First-principles data

Q: What does r²SCAN on HSE06 geometries give for B on Al's site next to interstitial N in wurtzite AlN (P63mc) (charge 0, spin 1/2, about Cs symmetry, nucleus: Al with 5 N at 1.86 to 2.28 Å, 2.28 Å from the atom with the most spin, mean of 2 alike)?
A: The quadrupole coupling eQVzz/h of ²⁷Al is 9.14 MHz and the net spin on the atom (in its Voronoi cell) is 0.017 electrons.